DFT results

At the GGA-PBEsol level, H interstitial in a monoclinic HfO2(010) stack sandwiched between TiN(001) electrodes, with 7.5 more O atoms per nm² (2.1 angstrom from the electrode's outer atomic plane at interface no. 1, 9.4×10¹³ per square centimetre) (remark: one site in one model; only its sign was checked against measurements) shows a shift of the metal/oxide barrier for electrons (positive toward higher effective work function) of -0.01 eV.